We ran one-shot HSE06 on r2SCAN+rVV10 orbitals and geometries on a free-standing (110) film of 4 cation layers cut from rutile (P42/mnm) TiO2 (2×1 cell, with 1 × (3 O replaced by 2 N) on each face per 38 Å² cell) (remark: not checked against measurements; these methods wrongly put other TiO2 phases below rutile) and found that its relative energy with respect to bulk rutile (P42/mnm) and isolated NH$_{3}$ and H$_{2}$O molecules at 0 K is 699.9 meV per cation.